Simulation summary

optB88-vdW//rev-vdW-DF2 run on decomposition COOH* → CO2* + H* over Si-terminated PtSi(011), indexed with b < a < c (remark: not checked against measurements) finished: reaction energy at infinite separation of the adsorbed species = -0.58 eV